When ordered Sc-for-Ga substitution (1 per 4 Ga sites) in gallium nitride (GaN) in P63mc (WZ, Ga3ScN4 cell, P3m1, net charge 0, full Sc (0001) planes, pure shear on the (10-10)[-12-10] slip system, other σ_ij relaxed) is calculated with HSE06 on r2SCAN geometries (remark: not checked against measurements; a metastable form, as the cell has a lower one with no load; earlier instabilities weren't tested), the ideal shear strength (estimated at r2SCAN's peak strain) is 14.1 GPa.
When intermetallic Ru2Al3 in I4/mmm (Os2Al3-type crystal, [1-10] shear loading on (110), cell otherwise free to relax) is calculated with DFT-PBEsol (remark: the same calculation in r2SCAN missed its lab check), the ideal shear strength (first peak of the true stress) is 14.3 GPa.
We ran rev-vdW-DF2 on WS2 in P63/mmc (2H polytype, in shear on (10-10) along [-12-10], other stresses relaxed) (remark: the same calculation in r2SCAN+rVV10 missed its lab check; in r2SCAN+rVV10 an instability sets in before the peak) and found that its ideal shear strength (first peak of the true stress) is 12.3 GPa.
When Si in P63/mmc (hexagonal-diamond structure, in shear on (0001) along [1-100], other stresses relaxed) is calculated with HSE06 on r2SCAN geometries (remark: the same calculation in r2SCAN missed its lab check), the ideal shear strength (estimated at r2SCAN's peak strain) is 11.0 GPa.
We ran HSE06 on r2SCAN geometries on lithium fluoride (LiF) in Fm-3m (under (111)[11-2] shear, all other stress components relaxed) (remark: the same calculation in r2SCAN missed its lab check; in r2SCAN an instability sets in before the peak) and found that its ideal shear strength (estimated at r2SCAN's peak strain) is 10.5 GPa.
We ran DFT-PBEsol on ordered O-for-Ge substitution (1 per 16 Ge sites) in Ge in Fd-3m (uncharged Imm2 Ge15O, (111)[11-2] slip system, all stresses but the applied shear relaxed) (remark: not checked against measurements; the cell distorts with no load, and only one orientation of that was followed; earlier instabilities weren't tested) and found that its ideal shear strength (first peak of the true stress) is 3.47 GPa, its engineering shear strain at the peak stress is 21 % and its change in the ideal shear strength from the pure host's is -26.6 %.
When aluminum arsenide (AlAs) in F-43m ((111)[11-2] shear superimposed on a constant hydrostatic tensile stress of 2 GPa, other stress components relaxed, stress and strain relative to the hydrostatic state) is calculated with RPBE (remark: not checked against measurements; another distortion may set in much earlier), the ideal shear strength (first peak of the true stress) is 6.00 GPa and the engineering shear strain at the peak stress is 38.5 %.
We ran DFT-PBEsol on SiC in P63mc (6H polytype, in shear on (0001) along [2-1-10], other stresses relaxed) (remark: the same calculation in r2SCAN missed its lab check) and found that its ideal shear strength (first peak of the true stress) is 29.5 GPa.
When Ru in Fm-3m (in shear on (111) along [-1-12], other stresses relaxed) is calculated with RPBE (remark: the same calculation in r2SCAN missed its lab check; in r2SCAN an instability sets in before the peak), the ideal shear strength (first peak of the true stress) is 29.4 GPa.
When Co in P63/mmc ((0001)[1-100] shear with a fixed superimposed hydrostatic pressure of 8 GPa, other stresses relaxed to their hydrostatic values, stress and strain in excess of the hydrostatic preload) is calculated with RPBE (remark: not checked against measurements), the ideal shear strength (first peak of the true stress) is 6.52 GPa and the engineering shear strain at the peak stress is 8.6 %.
When InAs in F-43m (in shear on (110) along [1-10], other stresses relaxed) is calculated with DFT-r2SCAN (remark: this method missed its lab check; another distortion may set in much earlier), the ideal shear strength (first peak of the true stress) is 4.66 GPa and the ratio of the ideal strength to the shear modulus is 0.248.